First-principles data

r2SCAN run on ZnLa₂BaO₅ (space group I4/mcm), temperature: 300 finished: lattice thermal conductivity in r2SCAN at 300 K in the best direction = 2.82 W/(m K), mean lattice thermal conductivity with one isotope of each element at 300 K by the Boltzmann equation in r2SCAN = 2.57 W/(m K), share of the heat-carrying phonons' scattering that is by four-phonon collisions at 300 K by the Boltzmann equation in r2SCAN = 10.5 %, free path beyond which half of the heat is carried at 300 K by the Boltzmann equation in r2SCAN = 16.1 nm, lattice thermal conductivity along a at 300 K by the Boltzmann equation in r2SCAN = 2.44 W/(m K), lattice thermal conductivity along b at 300 K by the Boltzmann equation in r2SCAN = 2.44 W/(m K)
r2SCAN run on Ba₂Si₃O₁₂Te₂ (space group P2₁3), temperature: 300 finished: lattice thermal conductivity in r2SCAN at 300 K in the best direction = 1.36 W/(m K), mean lattice thermal conductivity with one isotope of each element at 300 K by the Boltzmann equation in r2SCAN = 1.37 W/(m K), share of the heat-carrying phonons' scattering that is by four-phonon collisions at 300 K by the Boltzmann equation in r2SCAN = 14.9 %, free path beyond which half of the heat is carried at 300 K by the Boltzmann equation in r2SCAN = 30.2 nm, lattice thermal conductivity along a at 300 K by the Boltzmann equation in r2SCAN = 1.36 W/(m K), lattice thermal conductivity along b at 300 K by the Boltzmann equation in r2SCAN = 1.36 W/(m K)
r2SCAN run on Mg₁₁Bi₂Ba₂Tl₂F₃₄ (space group P1̄), temperature: 300 finished: lattice thermal conductivity in r2SCAN at 300 K in the best direction = 1.31 W/(m K), mean lattice thermal conductivity with one isotope of each element at 300 K by the Boltzmann equation in r2SCAN = 1.23 W/(m K), share of the heat-carrying phonons' scattering that is by four-phonon collisions at 300 K by the Boltzmann equation in r2SCAN = 12.7 %, free path beyond which half of the heat is carried at 300 K by the Boltzmann equation in r2SCAN = 14.5 nm, lattice thermal conductivity along a at 300 K by the Boltzmann equation in r2SCAN = 1.21 W/(m K), lattice thermal conductivity along b at 300 K by the Boltzmann equation in r2SCAN = 1.29 W/(m K)
r2SCAN run on Mg₁₁Pb₂Ba₄F₃₄ (space group P1̄), temperature: 300 finished: lattice thermal conductivity in r2SCAN at 300 K in the best direction = 1.69 W/(m K), mean lattice thermal conductivity with one isotope of each element at 300 K by the Boltzmann equation in r2SCAN = 1.57 W/(m K), share of the heat-carrying phonons' scattering that is by four-phonon collisions at 300 K by the Boltzmann equation in r2SCAN = 9.3 %, free path beyond which half of the heat is carried at 300 K by the Boltzmann equation in r2SCAN = 21.2 nm, lattice thermal conductivity along a at 300 K by the Boltzmann equation in r2SCAN = 1.52 W/(m K), lattice thermal conductivity along b at 300 K by the Boltzmann equation in r2SCAN = 1.67 W/(m K)
r2SCAN run on pyrite-type magnesium difluoride finished: lattice thermal conductivity in r2SCAN at 300 K in the best direction = 9.76 W/(m K)
r2SCAN run on Ca2Pb3Si3O11 (space group P-6), temperature: 300 finished: lattice thermal conductivity in r2SCAN at 300 K in the best direction = 0.84 W/(m K), mean lattice thermal conductivity with one isotope of each element at 300 K by the Boltzmann equation in r2SCAN = 0.69 W/(m K), share of the heat-carrying phonons' scattering that is by four-phonon collisions at 300 K by the Boltzmann equation in r2SCAN = 24.2 %, free path beyond which half of the heat is carried at 300 K by the Boltzmann equation in r2SCAN = 9.1 nm, lattice thermal conductivity along a at 300 K by the Boltzmann equation in r2SCAN = 0.61 W/(m K), lattice thermal conductivity along b at 300 K by the Boltzmann equation in r2SCAN = 0.61 W/(m K)
r2SCAN run on Ta₄Pb₃O₁₃ (space group R3m), temperature: 300 finished: lattice thermal conductivity in r2SCAN at 300 K in the best direction = 2.06 W/(m K), mean lattice thermal conductivity with one isotope of each element at 300 K by the Boltzmann equation in r2SCAN = 1.94 W/(m K), share of the heat-carrying phonons' scattering that is by four-phonon collisions at 300 K by the Boltzmann equation in r2SCAN = 14.2 %, free path beyond which half of the heat is carried at 300 K by the Boltzmann equation in r2SCAN = 3.3 nm, lattice thermal conductivity along a at 300 K by the Boltzmann equation in r2SCAN = 2.06 W/(m K), lattice thermal conductivity along b at 300 K by the Boltzmann equation in r2SCAN = 2.06 W/(m K)
r2SCAN run on V₃Cd₂Ba₂TlO₁₂ (space group I4₁/acd), temperature: 300 finished: lattice thermal conductivity in r2SCAN at 300 K in the best direction = 1.35 W/(m K), mean lattice thermal conductivity with one isotope of each element at 300 K by the Boltzmann equation in r2SCAN = 1.33 W/(m K), share of the heat-carrying phonons' scattering that is by four-phonon collisions at 300 K by the Boltzmann equation in r2SCAN = 9.7 %, free path beyond which half of the heat is carried at 300 K by the Boltzmann equation in r2SCAN = 11.5 nm, lattice thermal conductivity along a at 300 K by the Boltzmann equation in r2SCAN = 1.35 W/(m K), lattice thermal conductivity along b at 300 K by the Boltzmann equation in r2SCAN = 1.35 W/(m K)